Simulation summary

With r2SCAN, we obtain for Sc₃Zr₂Sb₃ (No. 193) a bulk modulus of 93 GPa. Calculations on Zr5CuSb3 (P63/mcm) with r2SCAN+rVV10 yield a bulk modulus of 128 GPa. With r2SCAN+U, we obtain for Gd₂Ni₂O₅(411) surface (No. 46) an E_surf of 1.1 J/m2. Calculations on ZrTiC (No. 216) with r2SCAN yield a bulk modulus of 134 GPa. With r2SCAN, we obtain for KTbPdO3 (C2/m) (remark: 4f moments left out) a net magnetization of 0.0 μB per atom. With r2SCAN, we obtain for Y₁₅WAu₁₆ (No. 225) a density ρ of 10.70 g/cm³, an energy relative to the most stable decomposition products of 141 meV atom⁻¹, a cohesive energy of 4.68 eV per atom and a density of states at the Fermi level of 0.45 per eV per atom. With r2SCAN, we obtain for LiMg₂Ag₂(101) surface (No. 63) an E_surf of 0.9 J/m2. Calculations on Pb₂TmSbO₆ (No. 15) with r2SCAN yield a shear modulus G of 66 GPa and a tensile modulus of 169 GPa. Calculations on CsTaSBr₄(100) surface (No. 5) with HSE06, as a correction to r2SCAN+rVV10 yield an IP_HSE06 of 7.38 eV and an electron affinity (EA) from the HSE06 hybrid functional of 4.35 eV. With the study of adsorption in HSE06 (starting from r2SCAN's structures), we obtain for MgPa₂O₆(101) surface (No. 71) a ΔE_ads(CO) at the HSE06 level of -0.26 eV. Calculations on the (12-31) surface of Sc2Ni12P7 (P-6) with RPBE yield a ΔE_ads of undissociated H₂ at the RPBE level of -0.08 eV. Calculations on interstitial Ni in Zr5N6 (C2/m) with r2SCAN yield a V(host + one Ni atom) − V(host) of 1.2 Å³ and a M_tot(host cell + one Ni atom) − M_tot(host cell) of 1.09 Bohr magnetons. With a search for surface states (r2SCAN), we obtain for Mg2HgZnSe4 (I-42m) (remark: may differ on a face or cut of like energy) a calculated energy depth to which empty surface states extend into the bandgap of 0.00 eV, a calculated extent of occupied surface states into the band gap of 0.03 eV and a calculated energy range of the band gap covered by surface states of 0.03 eV. With r2SCAN, we obtain for a neutral vacant oxygen site (Va(O)) in Rb₂Zn₃O₄ (No. 15) a net magnetic moment of the vacancy supercell relative to the pristine supercell of 0.00 Bohr magnetons. Calculations on VCr₂Si₆(131) surface (No. 21) with r2SCAN yield an E_surf of 2.0 J/m2. With r2SCAN, we obtain for BaLaTi2O6 (P4/mmm) a formation enthalpy of -3.5 eV per atom. With r2SCAN+rVV10, we obtain for PtSeS (P3m1) an atomic volume of 20 A^3/atom. With r2SCAN+U, we obtain for LaCuO3 (R-3c) a largest atomic magnetic moment of 0.79 Bohr magnetons, a volume magnetization μ_0M of 0.00 T and a lowest energy among non-FM spin configurations, referenced to FM of -184 meV per magnetic atom. With NEVPT2, we obtain for NaMg₃₀AlO₃₂ (No. 123) a Ni²⁺ ³T_2 absorption band energy of 1.152 eV, an E(³T_1(F)) of Ni²⁺ of 2.02 eV and a ligand-field excitation energy to the ³T_1(P) state of nickel(II) of 3.57 eV. With r2SCAN, we obtain for TiNbN₂ (No. 194) a shear modulus G of 182 GPa and a tensile modulus of 456 GPa. Calculations on HgIn₄Se₃(210) surface (No. 31) with r2SCAN+rVV10 yield an E_surf of 0.4 J/m2. With r2SCAN, we obtain for Nb₃WMo₆(110) surface (No. 11) an E_surf of 3.2 J/m2. Calculations on BaBiBS₄(10-1) surface (No. 12) with r2SCAN+rVV10 yield an E_surf of 0.3 J/m2. Calculations on MnGaB (No. 65) with r2SCAN yield a formation enthalpy of -0.2 eV per atom. Calculations on YMg₄Ga₂ (No. 65) with r2SCAN yield a density ρ of 3.58 g/cm³, an energy relative to the most stable decomposition products of 28 meV atom⁻¹, a cohesive energy of 2.68 eV per atom and a density of states at the Fermi level of 0.37 per eV per atom. With r2SCAN+rVV10, we obtain for TbAs₃Se₆ (No. 11) an atomic volume of 25 A^3/atom. Calculations on dolomite-type SrSn(BO3)2 (R-3) with a search for hops corrected in HSE06 (with a learned potential, which alone relaxed some or all structures) yield a HSE06 migration barrier of interstitial H along the lowest-energy path of 0.685 eV. With r2SCAN+rVV10, we obtain for a neutral vacant copper site (Va(Cu)) in Cu₂SiTe₃ (No. 9) a net magnetic moment of the vacancy supercell relative to the pristine supercell of 0.00 Bohr magnetons. Calculations on Y₂NiRuO₆(011) surface (No. 14) with r2SCAN yield an E_surf of 1.6 J/m2. Calculations on NiSbS₃ (No. 12) with r2SCAN yield a largest atomic magnetic moment of 1.35 Bohr magnetons, a volume magnetization μ_0M of 0.00 T and a lowest energy among non-FM spin configurations, referenced to FM of -27 meV per magnetic atom. With the study of a defect (r2SCAN+rVV10, along one configuration coordinate), we obtain for an antimony atom occupying a sulfur lattice site (Sb(S)) in thiazyl fluoride trimer (N₃S₃F₃) (No. 148) a defect emission linewidth (FWHM) at T = 300 K of 0.61 eV and a defect Huang-Rhys factor S of 19.9. Calculations on RhAs2 (P21/c) with r2SCAN+rVV10 yield an atomic volume of 17 A^3/atom.